DFT results

crystal & space group & system & theory & remark & result \\
\hline
KAu$_5$ & P6/mmm, #191 & r2SCAN-optimized geometry & LAK + Boltzmann transport with a constant mean free path & not checked against measurements & transverse orbital magnetoresistance Δρ/ρ at Bλ = 100 T nm (averaged over three axes) 2.3 %; transverse orbital magnetoresistance Δρ/ρ at Bλ = 1000 T nm (averaged over three axes) 49 %; ordinary (orbital) longitudinal magnetoresistance averaged over three axes at a field–mean-free-path product of 100 T nm 1.1 %; ordinary (orbital) longitudinal magnetoresistance averaged over three axes at a field–mean-free-path product of 1000 T nm 19 % \\
reaction Al(CH$_3$)$_2$Cl(g) + SiH$_4$(g) → Al(SiH$_3$)(CH$_3$)$_2$(g) + HCl(g) & - & - & ωB97M-V//ωB97X-D3(BJ) & not checked against measurements & enthalpy change from reactants to products at 298 K 177.3 kJ/mol; Gibbs free energy of reaction at 100 °C and 1 bar 170.8 kJ/mol; Gibbs free energy of reaction at 200 °C and 1 bar 169.3 kJ/mol; Gibbs free energy of reaction at 300 °C and 1 bar 167.6 kJ/mol; Gibbs free energy of reaction at 400 °C and 1 bar 165.9 kJ/mol \\
bare Co(0001) & - & C atom (bonded to 3 H and Si; one of 2 alike) of intact adsorbed SiMe2(NMe2)2, coverage 1.19 per nm² & r2SCAN ΔSCF on r2SCAN+rVV10 geometries & not checked against measurements & initial-state part of the C 1s shift (relative to C bonded to 3 H and Si in gaseous SiMe2(NMe2)2, after adding the adsorbate-free surface's work function) 2.08 eV \\
a-SiO$_2$ slab with 4.1 surface OH per nm² & - & reaction O-H* + Hf(NMe2)4 → O-Hf(NMe2)3* + HNMe2 (Hf(NMe2)4 = tetrakis(dimethylamido)hafnium) at a full inhibitor layer of trimethoxy(phenyl)silane (bound by SiPh(OMe)3 + H* → SiC8H11O2* + CH4O; 2.1 per nm²), less one molecule per cell,, 1.45 nm² surface unit cell, gas-phase pressure of 10 Pa & transition-state theory on ωB97M-V//r2SCAN+rVV10 & not checked against measurements; one patch of a glass that a learned potential made; the reference layer relaxed to a lower form; the slab has a lower form; with estimated vibrations & Arrhenius-form activation energy for release of the gaseous product from the surface at 250 °C 0.77 eV; log10 of the first-order rate constant for desorption of the gaseous product in s⁻¹ at 250 °C 8.6 \\
the reaction BH2Cl* → BH2* + Cl* on Ru(0001) & - & - & r2SCAN+rVV10//rev-vdW-DF2 & not checked against measurements & surface reaction energy ΔE, each adsorbate in its own cell -0.53 eV \\
monoclinic hafnium oxide & P2$_1$/c, #14 & substitutional La on the Hf site, charge state -1, free-carrier scattering neglected, defect concentration 1 × 10²⁰ cm⁻³, T = 300 K, RTA & PBEsol (partly with r2SCAN force constants) + T-matrix and Boltzmann transport & the same calculation in r2SCAN missed its lab check on dopants that give free carriers; the defect's scattering is probably a little low; the host's anharmonic force constants fit less well than usual & phonon frequency at 50% cumulative lattice thermal conductivity 2.1 THz; mean free path below which phonons carry 50% of the heat 38 nm \\
diamond cubic Si & Fd-3m & interstitial Rh, charge 0, spin 1/2, about C2v symmetry, nucleus: Si with 4 Si at 2.35 to 2.36 Å, 4.53 Å from the atom with the most spin, mean of 4 alike & PBEsol on HSE06 geometries & not a gapped ground state in this method; sensitive to the k-mesh; the isotropic part lacks core polarization & isotropic hyperfine interaction with the ²⁹Si nucleus -10.4 MHz; b(²⁹Si) (A∥ = a + 2b) -1.85 MHz \\
ligand substitution reaction [Co(H$_2$O)$_6$]³⁺ + C$_2$H$_3$N$_3$ → [Co(C$_2$H$_3$N$_3$)(H$_2$O)$_5$]³⁺ + H$_2$O in water & - & ligand, in any protonation state: 1,2,4-triazole & PBE0-D3(BJ)/SMD//B3LYP-D4 with 12 explicit outer waters & the same calculation in ωB97M-V/SMD missed its lab check; the method's mean absolute error on like measurements is 2.2 log units & log stability constant (log₁₀ K) at 25 °C 6.4 \\
low-density non-crystalline InGaZnO$_4$ (mass density 5.24 g/cm³) & - & O atom (bonded to 2 In and 2 Zn; 3.90 Å from the defect) at interstitial H (charge +1; as a hydroxyl; nearest metals Zn at 2.5 Å, Zn at 2.5 Å, In at 2.8 Å, In at 2.8 Å and Ga at 2.9 Å) & LAK on r2SCAN geometries & such values missed their lab check; a learned potential made the glass; includes a lasting rearrangement of the glass; the sign means little, as η is near 1 & NQCC C_Q for ¹⁷O 1.91 MHz \\
bare TiN(100) & - & MoCl5 adsorbed on a full inhibitor layer of acetic acid (bound by AcOH → C2H3O2* + ½ H2; 5.6 per nm²), 1.78 nm² cell & transition-state theory on rev-vdW-DF2//r2SCAN+rVV10 & not checked against measurements; each molecule is taken to wait as the bound ion; the adsorbed precursor is ionized, so this holds only at about one per cell; with estimated vibrations & molecular desorption activation energy from the local Arrhenius slope at 400 °C 1.31 eV; common logarithm of k$_{des}$ in s⁻¹ for the molecularly adsorbed species leaving intact at 250 °C 4.2; common logarithm of k$_{des}$ in s⁻¹ for the molecularly adsorbed species leaving intact at 400 °C 7.0; common logarithm of k$_{des}$ in s⁻¹ for the molecularly adsorbed species leaving intact at 550 °C 8.8 \\
HN(CH$_3$)$_2$ on Si-terminated C54-TiSi$_2$(111) & - & - & r2SCAN+rVV10//rev-vdW-DF2 & the same calculation in rev-vdW-DF2 missed its lab check & adsorption energy ΔE$_{ads}$ (exothermic negative) -1.03 eV; formation energy w.r.t. CH$_4$(g) + NH$_3$(g) + H$_2$(g) 1.08 eV \\
substitutional F on the O site in amorphous In-Ga-O (In:Ga = 1:5) & - & O site with bonds to Ga (1.83, 1.85 Å) and In (2.13 Å) before defect formation, ε$_F$ at the CBM, μ = ½E(F$_2$) and ½E(O$_2$) & DD-PBE0 & a learned potential made the glass; not checked against measurements; one site in one model; the ion has left its site, so it's more like an interstitial near a neutral vacancy & defect formation energy E^f[X^q] for q = -1 0.43 eV \\
polar orthorhombic (Pca21) ZrO2 with In on 12.5% of the cation sites and compensating vacancies on 3.12% of the O sites & - & stress-free, one quasi-random Zr28In4O62 cell & DFT (LDA) & not checked against measurements & ε$_∞$ (mean) 5.37 \\
free-standing (110) slab of tetragonal (P42/nmc) Hf$_{0.5}$Zr$_{0.5}$O$_2$ with 6 cation layers & - & 1 peroxo-type O adatom(s) per 26 Å² surface cell on each side, layer-by-layer Hf/Zr ordering, indices of the 3.6 × 3.6 × 5.2 Å bulk cell & r2SCAN+rVV10 & not checked against measurements; it may have no barrier to the lower form; only metastable & diagonal component of the surface stress tensor along the 5.06 Å cell edge (tension positive) 3.48 N/m; surface stress τ transverse to the 5.06 Å unit-cell edge (τ > 0 tensile) 4.99 N/m; magnitude of the surface shear stress along the 5.06 Å cell edge 0.11 N/m \\
amorphous Si$_3$N$_4$ surface with 4.3 NH$_2$ nm⁻² and 4.3 NH nm⁻² & - & reaction N-[C2H6ClSi]* + Ru(EtCp)2 → N-Ru(EtCp)* + [C2H6ClSi]EtCp (Ru(EtCp)2 = bis(ethylcyclopentadienyl)ruthenium) at a full inhibitor layer of dichlorodimethylsilane (bound by SiMe2Cl2 + H* → SiC2H6Cl* + HCl; 2.6 per nm²), surface cell area 1.16 nm² & ωB97M-V//r2SCAN+rVV10 & not checked against measurements; from a constrained structure, not a true saddle; its edge-sharing tetrahedra may be unusually reactive; one patch of a glass that a learned potential made; the slab has a lower form & ΔE$_{TS}$ (vs. separated reactants) 5.35 eV; activation barrier relative to the adsorbed state 6.30 eV \\
water-induced Si–Ge bond scission in aqueous Si(GeH$_3$)$_2$(OH)-GeH$_3$ (a molecular model of SiGe) & - & microsolvated by 3 additional waters, in pure water, direct adduct-free channel, not the lowest channel located & ωB97M-V/C-PCM//B3LYP-D4 & this method missed its lab check; ωB97M-V's barriers for Ge and SiGe are far above those from measured etch rates & Gibbs energy of activation at 25 °C taken as the largest increase from the reactants or any preceding minimum 99.5 kJ/mol \\
the gas-phase dissociative electron attachment e⁻ + Hf(NH2)(NMe2) → Hf(NMe2) + NH2⁻ & - & - & ωB97M-V//ωB97X-D3(BJ) & not checked against measurements & thermochemical threshold E$_{th}$(0 K) 3.74 eV \\
Al (aluminum) & Fm-3m, #225 & substitutional Mn-Mn pair on Al sites, 108-site supercell, 2.86 Å apart, on lattice sites 2.82 Å apart, sharing 4 host neighbours, parallel moments & DFT-r2SCAN & - & change in relaxation volume upon pair formation 0.8 Å³; greatest distance moved by a host atom 0.10 angstrom; QTAIM atomic charge q(Mn) -0.34 e; d$_{min}$(Mn-Al) 2.75 angstrom; off-center displacement of Mn 0.02 angstrom \\
uncovered (111) face of CoSi$_2$ with a terminal silicon–cobalt–silicon trilayer & - & surface Co atom (bonded to 7 Si, and to Si of the adsorbate; 0.5 Å below the adsorbate-free surface's top heavy atom) beside reacted SiH2I2 (split into SiH2 (on Co and Si) and 2 × I (on Co and Si)), adsorbed at an areal density of 0.91/nm² & r2SCAN ΔSCF on r2SCAN+rVV10 geometries & its lab check passed, but had no case like this; other products may be lower & Co 2p3/2 core-level shift with respect to the substrate line 0.01 eV; Co 2p3/2 core-level shift excluding final-state screening, relative to the same line of the substrate 0.14 eV; screening component of the substrate-referenced cobalt 2p3/2 binding-energy shift -0.13 eV \\
bare molybdenum(110) & - & reaction MoCl5 → MoCl5* (between the inhibitors) at a full inhibitor layer of butylamine (bound by BuNH2 → C4H10N* + ½ H2; 5.9 per nm²), surface cell area 1.54 nm² & rev-vdW-DF2//r2SCAN+rVV10 & not checked against measurements; the inhibitors move aside, over an unknown barrier; the top may be a constrained point on the way into the layer & ΔE$_{TS}$ (vs. separated reactants) 1.05 eV \\
bare Re(0001) slab & - & recoil ejection of Re from the surface, kick along the outward normal to the Re atom, which has 9 Re-Re bonds to the surface and is outermost, 0.79 nm² cell at 0 K & PBEsol on r2SCAN geometries & the same calculation in r2SCAN missed its lab check on differences between elements' cohesive energies & unrelaxed binding energy of Re (cost of removal as a neutral atom, all atoms fixed) 11.77 eV \\
gas-phase silylation Ru(acac)2(CO)2 + SiH4 → Ru(SiH3)(acac)(CO)2 + Hacac & - & Hacac: acetylacetone (enol), acac: acetylacetonate & ωB97X-D3(BJ) & - & entropy of the singlet transition state relative to the separated reactants at 298 K and 1 bar -148.0 J/(mol K); ZPE correction to the singlet barrier height measured from the isolated reactants 0.0 kJ/mol \\
single nitrogen atom on a suspended graphene membrane with one carbon atom missing & - & - & rev-vdW-DF2 on r2SCAN+rVV10 geometries & barely checked against measurements & energy required to remove the atom from its most stable site to the free-atom state 11.98 eV; energy relative to ½ N2 (at its deepest site) -6.87 eV; energy relative to an adatom on the pristine sheet (at its deepest site) -11.20 eV \\
gaseous SiH2(OiPr)⁺ & - & singlet, cation of: dihydrido(isopropoxo)silicon & ωB97X-D3(BJ) & - & distance from the silicon centre to a ligand hydrogen atom 1.470 angstrom; Si–O distance 1.552 angstrom; θ(H–Si–H) 122 deg; H-Si-O bond angle (min.) 115 deg; largest ∠H–Si–O 122 deg \\